Crystal & Symmetry & System & Theory & Remark & Result \\
\hline
monoclinic Co$_{2}$FePt$_{3}$ & Cm & - & MACE-MPA-0 (machine-learned potential) & doubtful & G$_{H}$ 77.16 GPa; Young's modulus E in the Hill approximation 206.4 GPa; C$_{11}$ 357.4 GPa; C$_{12}$ 166.4 GPa; C$_{13}$ 136.9 GPa; C$_{33}$ 317.5 GPa \\
rhombohedral La$_{4}$Sn$_{3}$ & R-3 & - & PET-OMAD-S (machine-learned potential) & doubtful: it relaxed to a cell whose proportions differ from the given one's by over 8% & incompressibility 45 GPa \\
orthorhombic AlRhRu & Cmcm & - & r²SCAN+rVV10 & doubtful: it includes the strain energy of another functional's geometry & heat of formation -0.25 eV per atom \\
monoclinic Ni$_{2}$ScY$_{5}$Zn$_{4}$ & C2/m & +3% biaxial strain parallel to (001) & HSE12s & - & average volume per atom 22.0 Å³ per atom \\
monoclinic Lu$_{2}$NbO$_{8}$V & C2 & at 1.5 GPa & HSE06 hybrid DFT & - & optical absorption threshold at 10 per micron 4.570 eV; reflectance R at λ = 589 nm 15.72 %; refractive index at 589 nm 2.314; imaginary part of the refractive index at 589 nm 0.000; refractive index at 193 nm 2.825; imaginary part of the refractive index at 193 nm 1.051 \\
tetragonal Al$_{4}$CoNi$_{2}$Zr & P4/mmm & - & PET-OMat-S (machine-learned potential) & - & lowest optical phonon frequency at Γ (imaginary shown as negative) 95.63 cm^-1 \\
MnCu4S5 & I-4 & - & MACE-MPA-0 (machine-learned potential) & without LO-TO splitting & highest Γ-point phonon frequency 359 cm^-1 \\
monoclinic CaMg$_{2}$S$_{3}$ & C2/c & - & HSE06 hybrid DFT & - & heat of formation -1.80 eV per atom \\
Zr2RhNiCu2In2 & P-4m2 & - & r2SCAN meta-GGA & - & electronic density of states near the Fermi level (within about 0.2 eV) 0.602 states/eV per atom \\
hexagonal AuBaSn & P6$_{3}$/mmc & - & DFT (PBEsol) & - & incompressibility 47 GPa \\
monoclinic C$_{12}$H$_{16}$CdN$_{2}$S$_{8}$ & C2/m & -0.8% biaxial strain parallel to (010) & DSH & - & calculated band-gap energy 3.61 eV \\
rhombohedral Ag$_{2}$AuCdSc$_{4}$ & R-3m & [0001] axis strained uniaxially by +3% & DFT (PBEsol) & - & electronic density of states near the Fermi level (within about 0.2 eV) 0.904 states/eV per atom; E$_{strained}$ − E$_{unstrained}$ 7.202 meV per atom; uniaxial normal stress (compression negative) 3.673 GPa \\